We ran r²SCAN on HfNbAg2Ge4 [P4mm] and found that its average imaginary part of the interband relative permittivity (800–2500 nm) is 36.

We ran r²SCAN on Sc3Pd5Zn [P63/mcm, hexagonal] and found that its average imaginary part of the interband relative permittivity (800–2500 nm) is 33.